First-principles data

an O vacancy with added S near the interface of amorphous Al2O3 on bixbyite In2O3(001), 0.1 Å into the amorphous Al2O3 from interface 1 by DFT-HSE06 (remark: one site in one model; this method missed its lab check) => a_iso (33S, atom with the most spin, q = +1) 18.1 MHz
V_O + SH complex near the a-Al₂O₃/a-InGaZnO₄ interface, at a depth of 0.6 Å in amorphous Al₂O₃ from interface 1 by DFT-HSE06 (remark: one site in one model; the passivant doesn't stay bonded at the defect; this method missed its lab check) => a_iso (33S, atom with the most spin, q = +2) 112.0 MHz